When a Cu_{Ti} center in rutile TiO2 [P42/mnm, tetragonal] (charge +2, spin 5/2, about C1 symmetry, nucleus: O with 3 Ti at 1.91 to 2.03 Å, 3.51 Å from the atom with the most spin, mean of 2 alike) is calculated with r2SCAN on HSE06 geometries (remark: a lower, rearranged state exists; the sign means little, as η is near 1), the ¹⁷O nuclear quadrupole coupling e²Qq/h is 1.07 MHz.

We ran optB88-vdW//rev-vdW-DF2 on CHOH(a) → COH(a) + H(a) on the W(110) facet (remark: not checked against measurements) and found that its Δ_rE for separately adsorbed species is -0.83 eV.

We ran r2SCAN meta-GGA on an extra In atom in amorphous Si2N2O (charge +2, Fermi level at mid-gap, mean over cells' lowest sites) (remark: not checked against measurements; a learned potential made the glass; the guest binds to a flaw of the glass in some cells) and found that its solution energy with bulk indium as the reference state is 3.15 eV and its solution energy with a gas-phase In atom as reference is 0.75 eV.

We ran r2SCAN meta-GGA on carbon segregated at the Ru(0001)∥TiN(001) coincidence interface (Γ = 1/1.01 atoms/nm², 16:11 interface supercell, twisted by 4.3°, TiN lattice strained 3.1% and -0.2%) (remark: not checked against measurements; an idealized interface, with no sites tried inside the TiN) and found that its free-surface segregation energy from an interstitial site in bulk Ru (negative if bound), solute on the Ru fracture surface is -1.77 eV.

When the aqueous cleavage of the Si-Ge bond of Si(OSiH3)3-GeH3 (a cluster model of SiGe under its native oxide) by OH⁻ (3 further explicit waters, etchant at 1 mol/L, associative path) is calculated with ωB97M-V/SMD//B3LYP-D4 (remark: this method missed its lab check; ωB97M-V's barriers for Ge and SiGe are far above those from measured etch rates), the overall free-energy barrier ΔG‡ (25 °C, largest climb from the reactants or any earlier minimum) is 43.9 kJ mol⁻¹, the base-10 logarithm of the per-bond Eyring rate in s⁻¹ at 25 °C and an etchant concentration of 1 mol L⁻¹ is 5.1 and the log_10 of the per-bond second-order Eyring rate constant (M⁻¹ s⁻¹) at 25 °C in the dilute limit is 5.1.

When bis(cyclopentadienyl)dimethylhafnium adsorbed on a full inhibitor layer of bis(dimethylamino)dimethylsilane (bound by SiMe2(NMe2)2 + H* → SiC4H12N* + C2H7N; 2.1 per nm²), less one molecule per cell, on amorphous SiO2 surface with an OH density of 4.1 nm⁻² (supercell area 1.45 nm², p_gas = 10 Pa) is calculated with transition-state theory on optB88-vdW//r2SCAN+rVV10 (remark: not checked against measurements; one patch of a glass that a learned potential made; the reference layer relaxed to a lower form; the slab has a lower form; with estimated vibrations), the log10 of the equilibrium fractional coverage of the molecular (non-dissociated) precursor state at 250 °C, ignoring its reactions is -4.2.

When the reaction of adsorbed H2O with adsorbed Br to form adsorbed HBr and adsorbed OH on the Si-terminated (110) facet of Mo3Si is calculated with harmonic transition-state theory on r2SCAN+rVV10//rev-vdW-DF2 (remark: the same calculation in rev-vdW-DF2 missed its lab check on barriers), the log10 k_fwd (s⁻¹ per site, unit coverages) at 200 °C is 5.8, the log10 k_fwd (s⁻¹ per site, unit coverages) at 300 °C is 7.0, the log10 k_fwd (s⁻¹ per site, unit coverages) at 400 °C is 7.8 and the log₁₀(k_−1/s⁻¹), reverse step, per site with θ = 1 for each reacting adsorbate, T = 300 °C is 11.9.

We ran PBEsol ΔSCF on r2SCAN+rVV10 geometries on an O atom (bonded to S) of intact adsorbed MeSO3H on 0.25 ML O(hcp)/Ru(0001)-(2×2) (at a coverage of 0.99/nm²) (remark: not checked against measurements; at best metastable, as a reacted form is lower) and found that its core-level O 1s binding-energy shift (relative to O bonded to S in gaseous MeSO3H, after adding the adsorbate-free surface's work function) is -1.28 eV.

When a Se vacancy near the interface of amorphous HfO2 on monolayer WSe2 (1.6 Å into the monolayer WSe2 from interface 2, at a site bonded to 3 W) is calculated with TASK (remark: one site in one model; the same calculation in HSE06 missed its lab check), the effective Hubbard correlation energy U of the defect at charge -1 is 0.58 eV.

When a Zn atom (bonded to 4 O; 3.99 Å from the defect) at an O vacancy holding one H (charge -1; as H on metal; the missing O was bonded to 1 In, 2 Ga and 1 Zn; nearest metals Ga at 1.7 Å, Ga at 1.7 Å, Zn at 1.9 Å, In at 2.6 Å and Ga at 3.2 Å) in amorphous In-Ga-Zn oxide (In:Ga:Zn = 1:3:6) is calculated with HSE06 on r2SCAN geometries (remark: such values missed their lab check; a learned potential made the glass; metals trap two of the electrons, and in HSE06 such forms are almost never as stable as charge +1), the ⁶⁷Zn quadrupolar coupling constant C_Q is -21.7 MHz.

When the Cu_{i}-Zn_{Si} associate in diamond cubic Si [Fd-3m, cubic] (charge 0, spin 1/2, about Cs symmetry, nucleus: Si with 3 Si at 2.34 to 2.36 Å, 1 Zn at 2.42 Å and 1 Cu at 2.64 Å, 3.93 Å from the atom with the most spin) is calculated with r2SCAN on HSE06 geometries (remark: rough, as it's sensitive to the k-mesh; the isotropic part lacks core polarization), the Si-29 contact hyperfine constant is 7.64 MHz and the anisotropic ²⁹Si hyperfine constant b (A∥ = a + 2b) is -0.99 MHz.

When HfCl4 adsorbed on a full inhibitor layer of ethanol (bound by EtOH → C2H5O* + ½ H2; 5.4 per nm²), less one molecule per cell, on bare Co(0001) surface (slab cell with a surface area of 1.47 nm²) is calculated with rev-vdW-DF2//r2SCAN+rVV10 (remark: not checked against measurements; it binds more strongly between the inhibitors; the reference layer relaxed to a lower form), the E_ads of the molecule (negative = bound) is -0.29 eV.

When the gas-phase dissociation ZrH2F2⁺ (rearranged) → ZrH2F + F⁺ is calculated with ωB97M-V//ωB97X-D3(BJ) (remark: not checked against measurements), the dissociation energy (T = 0 K) is 15.71 eV.

When the gas-phase dissociation WCp(CO)2(NO)⁻ → WCp(CO)(NO)⁻ + CO is calculated with ωB97M-V//ωB97X-D3(BJ) (remark: not checked against measurements; far from the other functionals), the dissociation energy (T = 0 K) is 1.62 eV.

We ran vdW-DF2 on HfCp(NMe2)3 adsorbed on bare NiAl(110) (coverage 1.08 per nm², intact) and found that its shortest bond length between an N atom of the adsorbate and an Al atom of the surface is 2.18 angstrom.

When Y-doped ferroelectric HfO2 (Pca21, 6.25% cation substitution, 1.56% of O sites vacant for charge compensation) with dopants filling adjacent (001) cation planes one after another (supercell of Hf30Y2O63, σ_ij = 0 for all components) is calculated with DFT (PBEsol) (remark: not checked against measurements), the bulk modulus K (VRH) is 214 GPa and the arithmetic mean of the Voigt and Reuss shear moduli is 105 GPa.

We ran r2SCAN-D4/SMD//B3LYP-D4 on Ge–Ge bond scission by HF2⁻ in water for the germanium model cluster Ge(GeH3)3–GeH3 (direct mechanism with no adduct intermediate, 3 additional explicit waters, etchant concentration 1 mol/L) (remark: this method missed its lab check; ωB97M-V's barriers for Ge and SiGe are far above those from measured etch rates) and found that its overall free-energy barrier ΔG‡ (25 °C, largest climb from the reactants or any earlier minimum) is 169.1 kJ mol⁻¹ and its base-10 logarithm of the per-bond Eyring rate in s⁻¹ at 25 °C and an etchant concentration of 1 mol L⁻¹ is -16.8.

We ran a mean-field microkinetic model on r2SCAN+rVV10//rev-vdW-DF2 (worse than guessing on published processes) on the MoOCl3/AlH3(N(CH3)3) thermal ALD process for Mo on Mo(110) (doses: 10 Pa for 2 s then 100 Pa for 10 s, with 5 s purges) (remark: this model missed its lab check; saturation is unsure, as dense layers rebuild the surface; the cycles deposit an excess of the co-reactant's metal, off the film's composition, with solid Al2O3 favoured; the co-reactant alone keeps depositing its own metal) and found that its net per-cycle Mo growth at 200 °C is 26 atoms/nm², its net per-cycle Mo growth at 300 °C is 1.6 atoms/nm² and its net per-cycle Mo growth at 400 °C is 26 atoms/nm².

When H trapped at a vacancy of Al in cubic Al3Sc [Pm-3m, cubic] (H with 1 Al and 2 Sc neighbors, including Al vacancy formation, chemical potentials from gaseous H2 for H and the pure element for Al) is calculated with r2SCAN meta-GGA (remark: not checked against measurements), the E_sol (no ZPE) is 1.60 eV and the E_sol (with ZPE) is 1.62 eV.

We ran PBE0-D3(BJ)//ωB97X-D3(BJ) on the gas-phase dissociative ionization e⁻ + nPrSH → CH3CH2CHSH + H⁺ + 2 e⁻ (parent molecule: 1-propanethiol) (remark: not checked against measurements) and found that its thermodynamic threshold (T = 0 K) is 17.44 eV.

When the ionizing electron–As(NCO)3 collision in the gas phase that yields the As(NCO)2 cation, a neutral NCO fragment and 2 free electrons is calculated with B2GP-PLYP-D3(BJ)//ωB97X-D3(BJ) (remark: not checked against measurements), the thermodynamic threshold (T = 0 K) is 11.42 eV.

When CoH(PF2)(PF3) adsorbed on the Al/Co termination of CoAl(110) is calculated with r2SCAN+rVV10//rev-vdW-DF2 (remark: the same calculation in rev-vdW-DF2 missed its lab check; the slab's lower magnetic state isn't used), the E_f (vs. Co(s), HF(g), PH3(g), H2(g)) is -5.72 eV.

We ran DFT-LDA on polar o-ZrO2 with 6.25% of the cations replaced by Dy and 1.56% of the O sites left vacant as compensation (zero stress, single Zr30Dy2O63 SQS, single domain, axis 1 ∥ long axis, axis 3 ∥ P (fluorite reference)) (remark: not checked against measurements) and found that its elastic modulus C44 is 80 GPa, its elastic modulus C55 is 80 GPa and its elastic modulus C66 is 114 GPa.

We ran r2SCAN meta-GGA on C on O's site next to Mg on Ga's site in β-Ga2O3 [C2/m] (in its lowest form at each charge) (remark: not checked against measurements) and found that its relaxation volume in charge state 0 is 5.9 Å3.

When a H_{i} center in trigonal V2N [P-31m, trigonal] (ground-state site, H source gas: H2) is calculated with r2SCAN+rVV10 on rescaled r2SCAN geometries (remark: not checked against measurements), the E_sol (no ZPE) is -0.13 eV and the energy of dissolution (r2SCAN ZPVE included) is -0.10 eV.

When regular In-O bonding site near the all-amorphous interface of HfO2 on InGaZn4O7 (0.7 Å into the amorphous InGaZn4O7 from interface 2, total charge 0, reaction: In-O + H2 → In-H + H-O) is calculated with HSE06 hybrid DFT (remark: one path at one site in one model; not checked against measurements), the E_IS relative to neutral site + H2(g) is 0.22 eV, the relative energy of the transition state (zero: separated neutral site and H2 gas molecule) is 1.66 eV and the energy of the final state with respect to the neutral site plus free H2 is 0.23 eV.

When loss of one H atom from adsorbed C2H6 to the surface, forming C2H5* and H*, on Al-terminated Al3Ta(110) is calculated with rev-vdW-DF2 (remark: this method missed its lab check), the activation energy from the adsorbed reactant is 1.61 eV and the E_TS − E(gas-phase reactant) is 1.40 eV.

When the gas-phase dissociation GeH2(NCMe)⁻ (in loosely held pieces) → GeH2⁻ + MeCN (NCMe: acetonitrile) is calculated with ωB97M-V//ωB97X-D3(BJ) (remark: not checked against measurements), the dissociation energy (T = 0 K) is 0.48 eV.

When Ga2S3 (monolayer, structure type α-In2Se3) (at -2% biaxial strain, in a form with sixfold metals and the middle anion centred (AbCaB), on the polar form's lattice) is calculated with DFT (PBEsol) (remark: not checked against measurements), the ΔE relative to the polar phase is 251.19 meV per 5-atom cell.

When a Si dangling bond (backed by two Si and one O) near the interface of HfO2/SiO2 on Si(001) (0.6 Å into the Si from interface 1, the upper (001) face of Si against SiO2, total charge 0, reaction: Si-H + H′2 → Si-H′ + HH′) is calculated with r2SCAN meta-GGA (remark: one path at one site in one model; the same calculation in HSE06 missed its lab check), the energy of reaction (final minus initial state) is -0.48 eV.

When the reaction InCp → In* + C5H5* (InCp = (cyclopentadienyl)indium) on bare TiN(100) surface (supercell area 1.16 nm², p_gas = 10 Pa) is calculated with transition-state theory on rev-vdW-DF2//r2SCAN+rVV10 (remark: this method missed its lab check on sticking probabilities; a lower path may exist; its electronic state is in doubt), the Arrhenius activation energy of the reaction from the adsorbed state at 250 °C is 0.42 eV, the log10 of the rate constant from the adsorbed state in s⁻¹ at 250 °C is 8.3 and the log10 of the forward turnover frequency in s⁻¹ at 250 °C, neglecting the reverse reaction is 1.9.

When the V_{Si}-F_{O} associate in sinoite (Si2N2O) (charge -2, spin 1/2, about C1 symmetry, nucleus: N with 2 Si at 1.62 to 1.63 Å, 3.0 Å from the atom with the most spin) is calculated with HSE06 hybrid DFT, the ¹⁴N isotropic hyperfine coupling constant is 18.0 MHz, the axial part b of the ¹⁴N hyperfine interaction (A∥ = a_iso + 2b) is 3.17 MHz, the e²Qq/h (¹⁴N) is -1.16 MHz, the η is 0.84, the net spin within the atom's Voronoi cell is 0.064 electrons and the PAW-sphere s spin population of the atom is 0.007 electrons.